DFT results

Q: What does PBEsol give for HfRhIn₅ (space group P4/mmm)?
A: The volume is 21.1 Å³/atom.